B segregated to the Σ3 (111)[1-10] symmetric tilt GB in body-centred cubic W, interstitial impurity, 2.87 impurity atoms per nm²
functional: LAK + Landauer transport
remark: the same calculation in r2SCAN missed its lab check on pure metals' clean boundaries; may not be converged
ΔγGB (specific resistance change from the clean GB): -0.070 fΩ m²
specific resistance: 1.60 fΩ m²
average reflection probability R: 54.1 %
G/A (Landauer): 0.3375 ×10¹⁵ S/m²

Mg at the Σ3 (111)[1-10] symmetric tilt grain boundary in bcc Mo, substituting for Mo, 5.82 solute atoms per nm²
functional: r²SCAN + Landauer transport
remark: this method missed its lab check on pure metals' clean boundaries; may not be converged
ΔγGB (specific resistance change from the clean GB): 0.825 fΩ m²
specific resistance: 1.61 fΩ m²
average reflection probability R: 66.1 %
G/A (Landauer): 0.4105 ×10¹⁵ S/m²

C at the Σ9 (221)[1-10] symmetric tilt grain boundary in fcc Rh, interstitial, 2.31 solute atoms per nm²
functional: r²SCAN + Landauer transport
remark: this method missed its lab check on pure metals' clean boundaries; may not be converged
ΔγGB (specific resistance change from the clean GB): 0.061 fΩ m²
specific resistance: 0.465 fΩ m²
average reflection probability R: 51.2 %
G/A (Landauer): 1.101 ×10¹⁵ S/m²

C at the Σ7 (321)[-111] symmetric tilt grain boundary in fcc Cu, interstitial, 4.18 solute atoms per nm²
functional: PBEsol + Landauer transport
remark: the same calculation in r2SCAN missed its lab check on pure metals' clean boundaries; may not be converged
ΔγGB (specific resistance change from the clean GB): 0.377 fΩ m²
specific resistance: 0.532 fΩ m²
average reflection probability R: 37.9 %
G/A (Landauer): 0.7111 ×10¹⁵ S/m²

Ti at the Σ11 (113)[1-10] STGB in fcc Ir, on Ir sites, solute coverage 8.16 atoms/nm²
functional: LAK + Landauer transport
remark: the same calculation in r2SCAN missed its lab check on pure metals' clean boundaries; the solute hardly binds there; the solute's site lies off the boundary plane; may not be converged
ΔγGB (specific resistance change from the clean GB): 1.02 fΩ m²
specific resistance: 1.32 fΩ m²
average reflection probability R: 72.5 %
G/A (Landauer): 0.5506 ×10¹⁵ S/m²

copper on the Sc sublattice at the Σ5 (310)[001] symmetric tilt grain boundary in L1₂-ordered Al3Sc, solute concentration per unit boundary area: 0.95 nm⁻²
functional: LAK + Landauer transport
remark: the same calculation in r2SCAN missed its lab check on pure metals' clean boundaries; may not be converged
ΔγGB (specific resistance change from the clean GB): 0.31 fΩ m²
specific resistance: 2.12 fΩ m²
average reflection probability R: 55.0 %
G/A (Landauer): 0.2598 ×10¹⁵ S/m²

carbon-containing Σ75 asymmetric boundary (3 -4 0)/(2 -11 10) (52.2° misorientation) in RuAl (CsCl type), lowest arrangement found, 3.0 solute atoms per nm²
functional: LAK + Landauer transport
remark: the same calculation in r2SCAN missed its lab check on pure metals' clean boundaries; the solute changed the boundary's structure
ΔγGB (specific resistance change from the clean GB): 0.63 fΩ m²
specific resistance: 2.05 fΩ m²
⟨R⟩ for electrons impinging from the (3 -4 0) grain: 73.4 %
⟨R⟩ for electrons impinging from the (2 -11 10) grain: 73.6 %
G/A (Landauer): 0.3592 ×10¹⁵ S/m²

P on the Al site at the Σ3 (111)[1-10] symmetric tilt grain boundary of CsCl-type NiAl, solute concentration per unit boundary area: 7.04 nm⁻²
functional: LAK + Landauer transport
remark: the same calculation in r2SCAN missed its lab check on pure metals' clean boundaries; may not be converged
ΔγGB (specific resistance change from the clean GB): 0.799 fΩ m²
specific resistance: 1.52 fΩ m²
average reflection probability R: 62.1 %
G/A (Landauer): 0.4092 ×10¹⁵ S/m²

Cu-for-Si substitution at the (110) twin boundary of MnP-structure NiSi, solute concentration per unit boundary area: 2.94 nm⁻²
functional: PBEsol + Landauer transport
remark: the same calculation in r2SCAN missed its lab check on pure metals' clean boundaries; may not be converged
ΔγGB (specific resistance change from the clean GB): 0.32 fΩ m²
specific resistance: 1.47 fΩ m²
average reflection probability R: 47.5 %
G/A (Landauer): 0.3235 ×10¹⁵ S/m²

hcp Ru (11-21)[1-100] symmetrical tilt grain boundary containing B, interstitial impurity, 1.19 impurity atoms per nm²
functional: PBEsol + Landauer transport
remark: the same calculation in r2SCAN missed its lab check on pure metals' clean boundaries; may not be converged
ΔγGB (specific resistance change from the clean GB): 0.076 fΩ m²
specific resistance: 0.473 fΩ m²
average reflection probability R: 42.5 %
G/A (Landauer): 0.8974 ×10¹⁵ S/m²

θ-CuAl2 symmetric tilt grain boundary (101)[010] with substitutional P on Al sites, solute concentration per unit boundary area: 4.34 nm⁻²
functional: r²SCAN + Landauer transport
remark: this method missed its lab check on pure metals' clean boundaries; a lower structure of the clean boundary exists; may not be converged
ΔγGB (specific resistance change from the clean GB): 0.495 fΩ m²
specific resistance: 1.16 fΩ m²
average reflection probability R: 53.2 %
G/A (Landauer): 0.4574 ×10¹⁵ S/m²